| Compound | Case | Functional | Remark | Result |
|---|---|---|---|---|
| bare bixbyite Y2O3(111) | F atom (bonded to 3 Y of the surface) of reacted MoF6 (split into F5Mo (on O and Y) and F (on Y)), coverage 0.52 per nm² | HSE06 ΔSCF on r2SCAN+rVV10 geometries | its lab check passed, but had no case like this; other products may be lower | F 1s BE (vs. E_vac of the adsorbate-free surface, one-point calibration to experiment) 688.61 eV |
| β-Si3N4 (0001) facet functionalized with OH at 6.0/nm² and NH at 6.0/nm² | F atom (bonded to W; one of 5 alike) of intact adsorbed WF6, coverage 0.67 per nm² | r2SCAN ΔSCF on r2SCAN+rVV10 geometries | its lab check passed, but had no case like this; the surface is metastable, as it has a lower form; a bond of the surface opens; less sure, as electrons probably drifted into a level that the hole pulls down | F 1s BE (vs. E_vac of the adsorbate-free surface, one-point calibration to experiment) 690.77 eV |
| clean (001) face of HfO2 in the monoclinic phase | F atom (bonded to C; F-C 1.43 Å; one of 2 alike) of intact adsorbed hexafluorobutadiene, coverage 0.95 per nm² | r2SCAN ΔSCF on r2SCAN+rVV10 geometries | its lab check passed, but had no case like this; the surface is metastable, as it has a lower form; at best metastable, as a reacted form is lower; a bond of the surface opens | F 1s BE (vs. E_vac of the adsorbate-free surface, one-point calibration to experiment) 691.36 eV |
| bare Co(0001) surface | F atom (bonded to Hf, and to Co of the surface; one of 2 alike) of intact adsorbed HfF4, coverage 1.19 per nm² | PBEsol ΔSCF on r2SCAN+rVV10 geometries | its lab check passed, but had no case like this | F 1s core-level binding energy relative to EF (calibrated against one experimental peak) 684.14 eV |
| Cl/Si0.5Ge0.5(100)-(2×1) with two Cl per dimer, one on each atom | F atom (bonded to Ge of the surface) of reacted NF3 (split into FN (on Ge and Si), F (on Si) and F (on Ge)), coverage 0.82 per nm² | r2SCAN ΔSCF on r2SCAN+rVV10 geometries | one random arrangement of the alloy; other products may be lower | F 1s BE (vs. E_vac of the adsorbate-free surface, one-point calibration to experiment) 690.00 eV |
| (101) face of alpha-cristobalite SiO2 carrying 4.9 hydroxyls per square nanometre as single silanols | F atom (in F4W; bonded to W; accepting an H bond from O; one of 2 alike) of the adsorbed product of the step O-H* + O-WF5* → (O)2WF4* + HF (earlier: WF6 binds at O-H and loses F as HF), coverage 0.61 per nm² | r2SCAN ΔSCF on r2SCAN+rVV10 geometries | its lab check passed, but had no case like this; the product may have lower forms; less sure, as electrons probably drifted into a level that the hole pulls down | F 1s BE (vs. E_vac of the adsorbate-free surface, one-point calibration to experiment) 691.90 eV |
| zinc-blende ZnS(110) surface with one H2S for every top-layer Zn, a third of them dissociated into SH and H | F atom (in F5W; bonded to W; F-W 1.88 Å) of the adsorbed product of the step S-H* + WF6 → S-WF5* + HF, coverage 0.82 per nm² | r2SCAN ΔSCF on r2SCAN+rVV10 geometries | its lab check passed, but had no case like this; the surface is metastable, as it has a lower form; the product may have lower forms; less sure, as electrons probably drifted into a level that the hole pulls down | F 1s BE (vs. E_vac of the adsorbate-free surface, one-point calibration to experiment) 689.14 eV |
| bare Ta(110) surface | F atom (in F3Si; bonded to Si) of reacted SiF4 (split into F3Si (on Ta) and F (on Ta)), coverage 0.81 per nm² | r2SCAN ΔSCF on r2SCAN+rVV10 geometries | its lab check passed, but had no case like this; other products may be lower | F 1s core-level binding energy relative to EF (calibrated against one experimental peak) 685.92 eV |
| TiN(111), with a full layer of NH in the places of the next N | F atom (in F3Ti; bonded to Ti; one of 3 alike) of the adsorbed product of the step N-H* + TiF4 → N-TiF3* + HF, coverage 1.08 per nm² | RPBE ΔSCF on r2SCAN+rVV10 geometries | its lab check passed, but had no case like this; an idealized termination; the product may have lower forms | F 1s core-level binding energy relative to EF (calibrated against one experimental peak) 685.21 eV |
| fluorinated bixbyite In2O3(111), with 3.4 bridging F per nm² | surface F atom (bonded to Si of the adsorbate; 0.3 Å above the adsorbate-free surface's top heavy atom) beside reacted SiMe3Cl (split into C3H9FSi (with F from the slab, with no bond to the surface) and Cl (on In)), coverage 0.56 per nm² | r2SCAN ΔSCF on r2SCAN+rVV10 geometries | its lab check passed, but had no case like this; other products may be lower | F 1s BE (vs. E_vac of the adsorbate-free surface, one-point calibration to experiment) 692.14 eV |
| pristine NiSi(010) in the Pnma setting with b as the smallest lattice parameter | F atom (bonded to Si; one of 2 alike) of intact adsorbed SiF2, coverage 0.89 per nm² | RPBE ΔSCF on r2SCAN+rVV10 geometries | its lab check passed, but had no case like this; the thin slab distorts; the surface is metastable, as it has a lower form; at best metastable, as a reacted form is lower | F 1s core-level binding energy relative to EF (calibrated against one experimental peak) 685.56 eV |
| bare α-Al2O3(0001) | F atom (bonded to Al of the surface) of intact adsorbed SF4, coverage 0.73 per nm² | r2SCAN ΔSCF on r2SCAN+rVV10 geometries | its lab check passed, but had no case like this; partly dissociated, with a bond stretched by over 18%; at best metastable, as a reacted form is lower; less sure, as electrons probably drifted into a level that the hole pulls down | F 1s BE (vs. E_vac of the adsorbate-free surface, one-point calibration to experiment) 690.84 eV |
| bare Al(111) surface | F atom (bonded to C; F-C 1.34 Å; one of 2 alike) of intact adsorbed hexafluorobutadiene, coverage 0.91 per nm² | PBEsol ΔSCF on r2SCAN+rVV10 geometries | its lab check passed, but had no case like this; at best metastable, as a reacted form is lower | F 1s core-level binding energy relative to EF (calibrated against one experimental peak) 686.89 eV |
| F-covered AlN(0001) (3 F per 4 topmost Al) | surface F atom (bonded to Al; 0.1 Å below the adsorbate-free surface's top heavy atom; one of 6 alike) beside intact adsorbed SiMe3(NMe2), coverage 1.00 per nm² | PBEsol ΔSCF on r2SCAN+rVV10 geometries | its lab check passed, but had no case like this; the slab has an unscreened polarization field; the slab's own field lowers the top's lines by roughly 0.55 eV against the substrate's; a bond of the surface opens | F 1s BE (vs. E_vac of the adsorbate-free surface, one-point calibration to experiment) 690.21 eV |
| bare GaAs(110) | F atom (in F5W; bonded to W; F-W 1.87 Å) of the adsorbed product of the step WF6 → WF5* + F*, coverage 0.74 per nm² | PBEsol ΔSCF on r2SCAN+rVV10 geometries | its lab check passed, but had no case like this; the product may have lower forms; less sure, as electrons probably drifted into a level that the hole pulls down | F 1s BE (vs. E_vac of the adsorbate-free surface, one-point calibration to experiment) 689.37 eV |
| amorphous Al2O3 on monolayer MoS2 | added F atom (bonded to 2 Al at 1.77 to 2.04 Å with an angle of 126°; 2.0 Å into the amorphous Al2O3 from the interface) at an O dangling bond (backed by two Al) with F in place of the O (charge 0; 2.0 Å into the amorphous Al2O3 from the interface) in a stack | HSE06 ΔSCF on HSE06+D3(BJ) geometries | atoms' shifts narrowly missed their lab check; one small model of the interface | F 1s core binding energy relative to EV of monolayer MoS2, with one-line calibration to experiment 684.46 eV |
| OH/H-terminated Ge(100)-(2×1) (one of each per dimer, all OH on the same side of the dimer row) | F atom (in C5H2F6O2; bonded to C; one of 6 alike) of reacted hexafluoroacetylacetone (enol) (turned into C5H3F6O3 (with OH from the slab, on Ge)), coverage 0.78 per nm² | PBEsol ΔSCF on r2SCAN+rVV10 geometries | its lab check passed, but had no case like this; other products may be lower | F 1s BE (vs. E_vac of the adsorbate-free surface, one-point calibration to experiment) 692.41 eV |
| bare Mo(110) surface | F atom (bonded to Ta) of intact adsorbed TaF5, coverage 0.89 per nm² | PBEsol ΔSCF on r2SCAN+rVV10 geometries | its lab check passed, but had no case like this; partly dissociated, with a bond stretched by over 18% | F 1s core-level binding energy relative to EF (calibrated against one experimental peak) 684.65 eV |
| SiO2 film on a relaxed Si0.25Ge0.75(001) substrate | added F atom (bonded to 1 Ge at 1.75 Å; 1.0 Å into the amorphous SiO2 from the interface) at a Ge dangling bond (backed by two Ge and one Si) with added F (charge 0; 0.2 Å into the amorphous SiO2 from the interface) in a stack | PBEsol ΔSCF on HSE06 geometries | atoms' shifts narrowly missed their lab check; one small model of the interface; the alloy is an ordered stand-in | fluorine 1s core-electron binding energy (ref. Si0.25Ge0.75 VBM, single-line experimental calibration) 684.37 eV |
| hydroxylated (010) surface of β-Ga2O3 with OH densities of 5.8 nm⁻² (terminal) and 5.8 nm⁻² (bridging) | F atom (bonded to Ga of the surface; accepting an H bond from O) of reacted HF (split into F (on Ga) and H2O (with OH from the slab, with no bond to the surface)), coverage 0.73 per nm² | r2SCAN ΔSCF on r2SCAN+rVV10 geometries | its lab check passed, but had no case like this; other products may be lower | F 1s BE (vs. E_vac of the adsorbate-free surface, one-point calibration to experiment) 689.39 eV |
| amorphous InGaZnO4 with 6.9 OH groups/nm² | F atom (in F4W; bonded to W) of the adsorbed product of the step O-H* + O-WF5* → (O)2WF4* + HF (earlier: WF6 binds at O-H and loses F as HF), coverage 0.86 per nm² | PBEsol ΔSCF on r2SCAN+rVV10 geometries | its lab check passed, but had no case like this; one small patch, and a learned potential made the glass; the surface is metastable, as it has a lower form; the product may have lower forms; less sure, as electrons probably drifted into a level that the hole pulls down | F 1s BE (vs. E_vac of the adsorbate-free surface, one-point calibration to experiment) 690.46 eV |
| bare anatase-phase TiO2 (101) substrate | F atom (bonded to Mo, and to Ti of the surface; one of 2 alike) of intact adsorbed MoF6, coverage 0.86 per nm² | PBEsol ΔSCF on r2SCAN+rVV10 geometries | its lab check passed, but had no case like this; at best metastable, as a reacted form is lower | F 1s BE (vs. E_vac of the adsorbate-free surface, one-point calibration to experiment) 690.57 eV |
| clean InP(110) slab | F atom (in F3S, which has no bond to the surface; bonded to S; F-S 1.53 Å) of reacted SF6 (split into F3S (with no bond to the surface), 2 × F (on In) and F (on P)), coverage 0.68 per nm² | r2SCAN ΔSCF on r2SCAN+rVV10 geometries | its lab check passed, but had no case like this; other products may be lower; less sure, as electrons probably drifted into a level that the hole pulls down; a charge-transfer final state, so the main line may lie higher | F 1s BE (vs. E_vac of the adsorbate-free surface, one-point calibration to experiment) 693.27 eV |
| Al2O3/Al0.25Ga0.75N(0001) | added F atom (bonded to 2 Al at 1.90 to 2.10 Å and 1 Ga at 1.98 Å; 0.8 Å into the amorphous Al2O3 from the interface at the Ga face (0001) of Al0.25Ga0.75N) at an O vacancy with added F (charge +1; 0.8 Å into the amorphous Al2O3 from the interface at the Ga face (0001) of Al0.25Ga0.75N) in a stack | PBEsol ΔSCF on HSE06 geometries | atoms' shifts narrowly missed their lab check; one small model of the interface; the glass has partly ordered | fluorine 1s core-electron binding energy (ref. Al0.25Ga0.75N VBM, single-line experimental calibration) 685.49 eV |